## cyclo[CH(O)CH$_2$CH$_2$CHCHCH]* + O* → cyclo[CCHCH(O)CH$_2$CH$_2$CH]* + OH* on Ru(0001)
harmonic transition-state theory on r2SCAN+rVV10//rev-vdW-DF2 results
remark: the same calculation in rev-vdW-DF2 missed its lab check on barriers
log10 of the forward rate constant in s⁻¹ (200 °C, per site at unit coverages): -4.3
log10 of the forward rate constant in s⁻¹ (300 °C, per site at unit coverages): -1.2
log10 of the forward rate constant in s⁻¹ (400 °C, per site at unit coverages): 1.0
log10 of the backward rate constant in s⁻¹ (300 °C, per site at unit coverages): 5.4

## SiCl$_2$F$_2$* → SiCl$_2$F* + F* on the Si-terminated CoSi$_2$(111) surface
harmonic transition-state theory on optB88-vdW//rev-vdW-DF2 results
remark: the same calculation in rev-vdW-DF2 missed its lab check on barriers
log10 of the forward rate constant in s⁻¹ (200 °C): 0.3
log10 of the forward rate constant in s⁻¹ (300 °C): 2.4
log10 of the forward rate constant in s⁻¹ (400 °C): 3.8
log10 of the backward rate constant in s⁻¹ (300 °C, per site at unit coverages): -1.1
log10 of the reaction probability per collision from the gas (300 °C): -10.4

## reaction Mo(CH3C(CH2)(CH3)N)((CH3)3CN)(N(CH3)2)2* → Mo((CH3)3CN)(N(CH3)2)2* + CH3C(CH2)(CH3)N* on Si-terminated Mo3Si(110)
harmonic transition-state theory on optB88-vdW//rev-vdW-DF2 results
remark: the same calculation in rev-vdW-DF2 missed its lab check on barriers
log10 of the forward rate constant in s⁻¹ (200 °C): -0.5
log10 of the forward rate constant in s⁻¹ (300 °C): 2.0
log10 of the forward rate constant in s⁻¹ (400 °C): 3.7
log10 of the backward rate constant in s⁻¹ (300 °C, per site at unit coverages): -1.5

## the reaction CH3N(CH3)CHCHN(CH3)CH3* → CH3N(CH3)CHCN(CH3)CH3* + H* on Co(0001)
harmonic transition-state theory on RPBE//rev-vdW-DF2 results
remark: the reactant is unbound in this method, so this means little
log10 of the forward rate constant in s⁻¹ (200 °C): 9.1
log10 of the forward rate constant in s⁻¹ (300 °C): 9.8
log10 of the forward rate constant in s⁻¹ (400 °C): 10.4

## reaction H2* → 2 H* on Al/Ni-terminated NiAl(110) precovered with 7.5 Cl per nm², 0.94 nm² of surface per periodic cell
harmonic transition-state theory on r2SCAN+rVV10//rev-vdW-DF2 results
remark: the same calculation in rev-vdW-DF2 missed its lab check on clean surfaces' barriers
log10 of the forward rate constant in s⁻¹ (200 °C): 13.0
log10 of the forward rate constant in s⁻¹ (300 °C): 13.1
log10 of the forward rate constant in s⁻¹ (400 °C): 13.1
log10 of the backward rate constant in s⁻¹ (300 °C, per site at unit coverages): 7.5
log10 of the reaction probability per collision from the gas (300 °C, if the layer doesn't block it): 0.0

## reaction C6H6* → cyclo[CCHCHCHCHCH]* + H* on Si-terminated TiSi(210) (axes b < c < a)
harmonic transition-state theory on rev-vdW-DF2 results
remark: this method missed its lab check on barriers
log10 of the forward rate constant in s⁻¹ (200 °C): 1.9
log10 of the forward rate constant in s⁻¹ (300 °C): 3.8
log10 of the forward rate constant in s⁻¹ (400 °C): 5.2
log10 of the backward rate constant in s⁻¹ (300 °C, per site at unit coverages): 5.0
log10 of the reaction probability per collision from the gas (300 °C): -6.2

## CH$_2$C(CH$_2$)C(CH$_2$)CH$_2$* → CH$_2$C(CH)C(CH$_2$)CH$_2$* + H* on the Al-terminated RuAl(100) surface
harmonic transition-state theory on RPBE//rev-vdW-DF2 results
log10 of the forward rate constant in s⁻¹ (200 °C): -6.3
log10 of the forward rate constant in s⁻¹ (300 °C): -2.9
log10 of the forward rate constant in s⁻¹ (400 °C): -0.6
log10 of the backward rate constant in s⁻¹ (300 °C, per site at unit coverages): 7.4

## decomposition of chemisorbed or physisorbed Al(C$_2$H$_5$)$_3$Cl to surface-bound Al(C$_2$H$_5$)$_3$ and Cl on Al/Sc-terminated Al$_3$Sc(111)
harmonic transition-state theory on RPBE//rev-vdW-DF2 results
remark: the barrier may be too low, as DFT didn't follow the whole path
log10 of the forward rate constant in s⁻¹ (200 °C): 10.3
log10 of the forward rate constant in s⁻¹ (300 °C): 10.6
log10 of the forward rate constant in s⁻¹ (400 °C): 10.8
log10 of the backward rate constant in s⁻¹ (300 °C, per site at unit coverages): 9.1